Computed values

a-InGaZnO₄ obtained at a quenching rate of 270 K ps⁻¹, O atom (bonded to 3 In and 1 Ga; 2.59 Å from the defect) at an O vacancy (charge 0; the missing O was bonded to 2 In, 1 Ga and 1 Zn; nearest metals Zn at 1.8 Å, In at 1.9 Å, In at 2.7 Å, Ga at 3.3 Å and Ga at 3.5 Å) by LAK on r2SCAN geometries (remark: such values missed their lab check; a learned potential made the glass; includes a lasting rearrangement of the glass) => nuclear quadrupole coupling constant C_Q of ¹⁷O 2.58 MHz